Crystal & Method & Remark & Result \\
\hline
C2/m TaSb2(001) on 6H SiC(0001)B & r²SCAN+rVV10 & this method failed a lab check: work of separation & work of separation W$_{sep}$ 3.48 J m-2 \\
V$_{8}$N (100) on Y$_{3}$Ge$_{5}$ (001) & r²SCAN+rVV10 & - & work of separation W$_{sep}$ 3.66 J m-2; shortest nearest-neighbour distance across the interface 2.43 Å; contact potential difference Φ(V$_{8}$N) − Φ(Y$_{3}$Ge$_{5}$) 0.51 eV \\
Fd-3m ScNi2(100) on Pnma Pd3B(110) & r²SCAN+rVV10 & - & work of separation W$_{sep}$ 4.38 J m-2; shortest nearest-neighbour distance across the interface 1.98 Å; contact potential difference Φ(ScNi$_{2}$) − Φ(Pd$_{3}$B) -1.63 eV \\
Tl (0001) deposited on TiB (101) & r²SCAN+rVV10 & - & work of separation W$_{sep}$ 1.65 J m-2; effective work of adhesion min(W$_{sep}$, 2γ_metal) 0.94 J m-2; contact angle 0 deg; interfacial distance 2.01 Å \\
VTc (110) on PaN (110) & r²SCAN+rVV10 & - & work of separation W$_{sep}$ 3.82 J m-2; shortest nearest-neighbour distance across the interface 1.97 Å; contact potential difference Φ(VTc) − Φ(PaN) 2.02 eV \\
V (110) deposited on CaTiO$_{3}$ (001) & r²SCAN+rVV10 & the interface didn't stay intact; this method failed a lab check: a work of adhesion's change between two substrates & work of separation W$_{sep}$ 2.50 J m-2; effective work of adhesion min(W$_{sep}$, 2γ_metal) 2.50 J m-2; contact angle 98 deg \\
CaCN$_{2}$ (01-12) on Ag$_{2}$O$_{3}$ (010) & r²SCAN+rVV10 & - & work of separation W$_{sep}$ 2.00 J m-2; shortest nearest-neighbour distance across the interface 2.11 Å; potential step due to the interface dipole -1.40 eV \\
Mg$_{2}$Si (110) on MnF$_{2}$ (110) & r²SCAN+rVV10 & - & work of separation W$_{sep}$ 0.94 J m-2; shortest nearest-neighbour distance across the interface 1.91 Å; potential step due to the interface dipole -0.66 eV \\
P4/nmm PrOI(001) on Ia-3 Mg3P2(110) & r²SCAN+rVV10 & - & work of separation W$_{sep}$ 0.19 J m-2; shortest nearest-neighbour distance across the interface 3.26 Å; potential step due to the interface dipole -0.28 eV \\
hexagonal BN (0001) on InGaO$_{3}$ (0001) & r²SCAN+rVV10 & - & work of separation W$_{sep}$ 0.21 J m-2; shortest nearest-neighbour distance across the interface 2.80 Å; potential step due to the interface dipole 1.39 eV \\
TaRuSb (100) on SrTiO$_{3}$ (100) & r²SCAN+rVV10 & - & work of separation W$_{sep}$ 1.68 J m-2; shortest nearest-neighbour distance across the interface 1.91 Å; potential step due to the interface dipole 0.22 eV \\
PrHg (110) on SiGe (110) & r²SCAN+rVV10 & this method failed a lab check: work of separation & work of separation W$_{sep}$ 2.46 J m-2 \\
TiS$_{2}$ (0001) on RbTbS$_{2}$ (0001) & r²SCAN+rVV10 & - & work of separation W$_{sep}$ 0.45 J m-2; shortest nearest-neighbour distance across the interface 3.21 Å; potential step due to the interface dipole 3.99 eV \\
Ho (0001) on InSiTe$_{3}$ (0001) & r²SCAN+rVV10 & this method failed a lab check: work of separation & work of separation W$_{sep}$ 2.00 J m-2 \\
BaS (100) on K$_{3}$OI (100) & r²SCAN+rVV10 & - & work of separation W$_{sep}$ 0.68 J m-2; shortest nearest-neighbour distance across the interface 2.58 Å; potential step due to the interface dipole 1.78 eV \\
Cd (0001) deposited on 4H-structured SiC (10−10) & r²SCAN+rVV10 & this method failed its lab check & work of separation W$_{sep}$ 1.85 J m-2; effective work of adhesion min(W$_{sep}$, 2γ_metal) 0.92 J m-2; contact angle 0 deg \\
Fm-3m Ni(100) on C2/c SrSiO3(100) & r²SCAN+rVV10 & this method failed a lab check: work of separation & work of separation W$_{sep}$ 0.95 J m-2 \\
P42/mnm TiO2(110) on P63/mmc TlInS2(0001) & r²SCAN+rVV10 & - & work of separation W$_{sep}$ 0.29 J m-2; shortest nearest-neighbour distance across the interface 2.93 Å; potential step due to the interface dipole 0.98 eV \\
Mo (110) deposited on B$_{2}$O$_{3}$ (01−11) & r²SCAN+rVV10 & this method failed a lab check: a work of adhesion's change between two substrates & work of separation W$_{sep}$ 0.76 J m-2; effective work of adhesion min(W$_{sep}$, 2γ_metal) 0.76 J m-2; contact angle 141 deg \\
InBO$_{3}$ (10-14) on SiO$_{2}$ (100) [I-42d] & r²SCAN+rVV10 & - & work of separation W$_{sep}$ 1.15 J m-2; shortest nearest-neighbour distance across the interface 1.67 Å; potential step due to the interface dipole -0.60 eV \\
Ni$_{3}$Sn$_{4}$ (001) on MoC (10-10) & r²SCAN+rVV10 & - & work of separation W$_{sep}$ 2.99 J m-2; shortest nearest-neighbour distance across the interface 2.02 Å; contact potential difference Φ(Ni$_{3}$Sn$_{4}$) − Φ(MoC) -0.98 eV \\
FeGa$_{3}$ (001) on InGaAs$_{2}$ (100) [zincblende (110)] & r²SCAN+rVV10 & - & work of separation W$_{sep}$ 1.47 J m-2; shortest nearest-neighbour distance across the interface 2.27 Å; potential step due to the interface dipole -0.55 eV \\
ZrSe$_{2}$ (0001) on AlP (111)A & r²SCAN+rVV10 & - & work of separation W$_{sep}$ 0.61 J m-2; shortest nearest-neighbour distance across the interface 2.58 Å; potential step due to the interface dipole 0.43 eV \\
Ta$_{3}$B$_{2}$ (100) on Sr$_{2}$ZnN$_{2}$ (110) & r²SCAN+rVV10 & this method failed a lab check: work of separation & work of separation W$_{sep}$ 2.59 J m-2 \\
Ga (010) deposited on YVO$_{4}$ (110) & r²SCAN+rVV10 & this method failed a lab check: a work of adhesion's change between two substrates & work of separation W$_{sep}$ 0.64 J m-2; effective work of adhesion min(W$_{sep}$, 2γ_metal) 0.64 J m-2; contact angle 121 deg \\
Ag(111) on Zr-ended CaZrO3(010) (orthorhombic perovskite structure) & r²SCAN+rVV10 & this method failed a lab check: a work of adhesion's change between two substrates & work of separation W$_{sep}$ 0.92 J m-2; effective work of adhesion min(W$_{sep}$, 2γ_metal) 0.92 J m-2; contact angle 105 deg \\
IrO$_{2}$ (100) on RbPrSe$_{2}$ (10-14) & r²SCAN+rVV10 & this method failed a lab check: work of separation & work of separation W$_{sep}$ 1.43 J m-2 \\
orthorhombic BaTiO$_{3}$ (100) on CsPbCl$_{3}$ (100) & r²SCAN+rVV10 & - & work of separation W$_{sep}$ 1.12 J m-2; shortest nearest-neighbour distance across the interface 2.56 Å; potential step due to the interface dipole -0.11 eV \\
K (110) deposited on Sr-terminated SrHfO$_{3}$ (101) & r²SCAN+rVV10 & this method failed a lab check: a work of adhesion's change between two substrates & work of separation W$_{sep}$ 0.39 J m-2; effective work of adhesion min(W$_{sep}$, 2γ_metal) 0.26 J m-2; contact angle 0 deg \\
Nb$_{3}$Pt (110) on rhombohedral Al$_{2}$O$_{3}$ (01-12) & r²SCAN+rVV10 & this method failed a lab check: work of separation & work of separation W$_{sep}$ 2.04 J m-2 \\
ZrS$_{2}$ (0001) on SrIn$_{2}$O$_{4}$ (100) & r²SCAN+rVV10 & - & work of separation W$_{sep}$ 0.95 J m-2; shortest nearest-neighbour distance across the interface 1.88 Å; potential step due to the interface dipole 2.63 eV \\
Zr (0001) on Sr$_{3}$V$_{2}$O$_{8}$ (0001) & r²SCAN+rVV10 & this method failed a lab check: work of separation & work of separation W$_{sep}$ 1.56 J m-2 \\